When the orthorhombic dimanganese boride (013) surface is calculated with RPBE, the RPBE molecular adsorption energy of N2 is -0.38 eV. We ran RPBE on the Ag2Eu2Ca (201) surface (space group No. 127) and found that its RPBE molecular adsorption energy of N2 is -1.76 eV.